Crystal  Symmetry  experiment  Method  Remark  Result
CaCu2PbSe4  I-4  -  MACE-MPA-0 (machine-learned potential)  -  elastic stiffness constant C44 8.69 GPa
ZrSiS  P4/nmm  -  PBE+D3(BJ)  doubtful  elastic stiffness constant C44 87.94 GPa; VRH Poisson's ratio 0.215; v_L (polycrystal) 7.308 km/s; transverse elastic wave velocity in the polycrystal 4.401 km/s; Θ_D (elastic) 568.4 K
AuGaSeTe  P4/mmm  -  MACE-MPA-0 (machine-learned potential)  -  elastic stiffness constant C44 18.58 GPa; VRH Poisson's ratio 0.326; v_L (polycrystal) 3.455 km/s; transverse elastic wave velocity in the polycrystal 1.755 km/s; Θ_D (elastic) 205.3 K
Cu-Co compound Cu5Co3  P-6m2  -  SevenNet-l3i5 (machine-learned potential)  -  elastic stiffness constant C44 22.68 GPa; VRH Poisson's ratio 0.394; v_L (polycrystal) 5.084 km/s; transverse elastic wave velocity in the polycrystal 2.124 km/s; Θ_D (elastic) 309.1 K
fcc elemental silver  -  C44 46.1 GPa (fcc, 298 K), Poisson's ratio 0.367 (isotropic), longitudinal speed of sound 3640 m/s, transverse speed of sound 1.6 km/s (isotropic), Debye temperature 215 K (fcc, 298 K)  PBE  -  elastic stiffness constant C44 45.91 GPa; VRH Poisson's ratio 0.365; v_L (polycrystal) 3.487 km/s; transverse elastic wave velocity in the polycrystal 1.606 km/s; Θ_D (elastic) 205.7 K
Zr-Zn-In compound ZrZn2In  P4/mmm  -  MACE-MPA-0 (machine-learned potential)  -  elastic stiffness constant C44 70.80 GPa; VRH Poisson's ratio 0.241; v_L (polycrystal) 4.834 km/s; transverse elastic wave velocity in the polycrystal 2.825 km/s; Θ_D (elastic) 353.0 K
CdHgSe2  P3m1  -  PBEsol  doubtful  elastic stiffness constant C44 11.80 GPa; VRH Poisson's ratio 0.378; v_L (polycrystal) 3.197 km/s; transverse elastic wave velocity in the polycrystal 1.415 km/s; Θ_D (elastic) 155.4 K
Li-Na-Pb compound Li2NaPb  Fm-3m  -  PBEsol  -  elastic stiffness constant C44 23.77 GPa; VRH Poisson's ratio 0.224; v_L (polycrystal) 3.059 km/s; transverse elastic wave velocity in the polycrystal 1.824 km/s; Θ_D (elastic) 218.1 K
CuZnO2  R3m  -  MACE-MPA-0 (machine-learned potential)  -  elastic stiffness constant C44 15.53 GPa; VRH Poisson's ratio 0.415; v_L (polycrystal) 5.321 km/s; transverse elastic wave velocity in the polycrystal 2.029 km/s; Θ_D (elastic) 298.7 K
ruthenium cobalt nickel silicide (RuCo2NiSi8)  R3m  -  PET-OMat-S (machine-learned potential)  -  elastic stiffness constant C44 52.82 GPa; VRH Poisson's ratio 0.359; v_L (polycrystal) 6.420 km/s; transverse elastic wave velocity in the polycrystal 3.013 km/s; Θ_D (elastic) 423.7 K
rubidium nickel oxide (Rb2NiO2)  I4/mmm  -  MACE-MPA-0 (machine-learned potential)  -  elastic stiffness constant C44 13.90 GPa; VRH Poisson's ratio 0.254; v_L (polycrystal) 3.639 km/s; transverse elastic wave velocity in the polycrystal 2.090 km/s; Θ_D (elastic) 240.5 K
Co3Ag  P-6m2  -  PET-OMat-S (machine-learned potential)  -  elastic stiffness constant C44 41.65 GPa; VRH Poisson's ratio 0.336; v_L (polycrystal) 4.922 km/s; transverse elastic wave velocity in the polycrystal 2.449 km/s; Θ_D (elastic) 350.7 K
fcc palladium  -  C44 71.2 GPa (0 K, adiabatic), transverse speed of sound 1900 m/s (fcc), Debye temperature 274 K (bulk value)  PBEsol  -  elastic stiffness constant C44 77.98 GPa; transverse elastic wave velocity in the polycrystal 2.101 km/s; Θ_D (elastic) 289.0 K
Li2Cu2SeTe  P4mm  -  PET-OMAD-S (machine-learned potential)  -  elastic stiffness constant C44 17.65 GPa; VRH Poisson's ratio 0.320; v_L (polycrystal) 3.527 km/s; transverse elastic wave velocity in the polycrystal 1.815 km/s; Θ_D (elastic) 235.2 K
nickel monoxide (NiO)  R-3m  ordered moment 2 μB (rhombohedral, for Ni, neutron diffraction), Poisson's ratio 0.278 (trigonal, single crystal, 296 K, Hill average from single-crystal constants, ultrasonic pulse), longitudinal speed of sound 6.58 km/s (trigonal, single crystal, 296 K, Hill average from single-crystal constants, ultrasonic pulse), transverse speed of sound 3.651 km/s (trigonal, single crystal, 296 K, Hill average from single-crystal constants, ultrasonic pulse), Debye temperature 571.8 K (trigonal, single crystal, 300 K, from elastic constants, ultrasonic pulse)  PBEsol  -  elastic stiffness constant C44 104.5 GPa; maximum local spin moment 1.263 μB; VRH Poisson's ratio 0.345; v_L (polycrystal) 6.790 km/s; transverse elastic wave velocity in the polycrystal 3.301 km/s; Θ_D (elastic) 536.0 K
InGa2As3  P3m1  -  GFN1-xTB (tight binding)  -  elastic stiffness constant C44 20.09 GPa; VRH Poisson's ratio 0.325; H_V (empirical estimate) 3.543 GPa; v_L (polycrystal) 4.094 km/s; transverse elastic wave velocity in the polycrystal 2.085 km/s; Θ_D (elastic) 239.3 K
magnesium manganese aluminum telluride (Mg2Mn3AlTe8)  R-3m  -  SevenNet-0 (machine-learned potential)  -  elastic stiffness constant C44 3.77 GPa; VRH Poisson's ratio 0.437; v_L (polycrystal) 2.837 km/s; transverse elastic wave velocity in the polycrystal 0.947 km/s; Θ_D (elastic) 103.8 K
ordered In0.25Ga0.75Sb  R3m  -  PBE  doubtful  elastic stiffness constant C44 22.05 GPa; VRH Poisson's ratio 0.275; H_V (empirical estimate) 3.341 GPa; v_L (polycrystal) 3.659 km/s; transverse elastic wave velocity in the polycrystal 2.039 km/s; Θ_D (elastic) 213.7 K
ruthenium hafnium tantalum silicide (Ru4HfTaSi4)  P4/mmm  -  PET-OMat-S (machine-learned potential)  -  elastic stiffness constant C44 51.07 GPa; VRH Poisson's ratio 0.357; v_L (polycrystal) 5.538 km/s; transverse elastic wave velocity in the polycrystal 2.611 km/s; Θ_D (elastic) 352.6 K
ZrSSe  P3m1  -  PET-OMat-S+D3(BJ) (machine-learned potential)  -  elastic stiffness constant C44 15.30 GPa; VRH Poisson's ratio 0.226
potassium copper chromium oxide (K3CuCr2O8)  P-3m1  -  PET-OMat-S+D3(BJ) (machine-learned potential)  -  elastic stiffness constant C44 15.34 GPa; VRH Poisson's ratio 0.305; v_L (polycrystal) 4.845 km/s; transverse elastic wave velocity in the polycrystal 2.565 km/s; Θ_D (elastic) 349.0 K
ZrSi2C3  P3m1  -  SevenNet-0 (machine-learned potential)  -  elastic stiffness constant C44 24.42 GPa; VRH Poisson's ratio 0.367; v_L (polycrystal) 8.070 km/s; transverse elastic wave velocity in the polycrystal 3.700 km/s; Θ_D (elastic) 537.3 K
zinc mercury sulfide (Zn5HgS6)  P3m1  -  PET-OMat-S (machine-learned potential)  -  elastic stiffness constant C44 28.52 GPa; VRH Poisson's ratio 0.295; v_L (polycrystal) 4.752 km/s; transverse elastic wave velocity in the polycrystal 2.561 km/s; Θ_D (elastic) 307.4 K
rutile GeO2  P42/mnm  C44 161.5 GPa (rutile structure, 298 K), Poisson's ratio 0.256 (rutile, 293 K, Hill average of single-crystal elastic constants, ultrasonic pulse), longitudinal speed of sound 8.56 km/s (rutile, 298 K), transverse speed of sound 4.9 km/s (rutile, 298 K), Debye temperature 870 K (tetragonal)  CHGNet 0.3.0 (machine-learned potential)  -  elastic stiffness constant C44 112.0 GPa; VRH Poisson's ratio 0.272; v_L (polycrystal) 7.300 km/s; transverse elastic wave velocity in the polycrystal 4.085 km/s; Θ_D (elastic) 633.8 K